| Compound | Space group | Theory | ΔEf [eV/atom] |
|---|---|---|---|
| Cd2SnSiP4 | No. 82 | r2SCAN | -0.2 |
| K5BaNbAs4 | No. 9 | r2SCAN | -0.8 |